Computed values

Compound	Symmetry	System	Method	Remark	Work function [eV]	lab value
(110)-oriented rock-salt zirconium(III) nitride surface	No. 225	8.1-Å-thick slab	optB88-vdW	-	3.27	ZrN (Fm-3m): work function = 3.9 eV
(001)-oriented orthorhombic Ta2WSi6 surface	No. 21	6.6-Å-thick slab	DFT-PBE	-	4.10	-
cerium monosulfide	-	(110)-cut slab, ≈10-Å-thick layer	HSEsol	doubtful: this k-mesh is coarse for a metal	2.65	-
orthorhombic NdLaTe6	No. 38	two-dimensional structure, 1-layer-thick film	PBE+D3(BJ)	doubtful	4.86	-
(110)-oriented tetragonal tantalum monophosphide surface	No. 109	4.7-Å-thick slab	WC	-	4.82	-
HfSnS2Se2	P2/m	sheet, 2 layers	DFT (LDA)	-	6.11	-
PdNb2S6	-	sheet	DFT (LDA)	doubtful	5.91	-
indium monoantimonide	-	(100)-cut slab, thickness ≈ 8 Å, P substituted for the outermost Sb	DFT-PBEsol	-	4.51	-
(100)-oriented orthorhombic Nb2CN surface	No. 44	7.5-Å-thick slab	DFT-r2SCAN	-	4.01	-
magnesium metagermanate	-	(100)-cut slab, around 11 Å in thickness, indices relative to the ordered structure's axes, outermost O exchanged for Te	DFT-PBEsol	-	4.79	-
(110)-oriented delta′-dititanium nitride surface	-	5.8-Å-thick slab	DFT-PBE	-	3.13	-
(001)-oriented rock-salt hafnium(III) nitride surface	-	6.8-Å-thick slab	DFT-PBEsol	-	2.04	HfN (Fm-3m): work function = 3.7 eV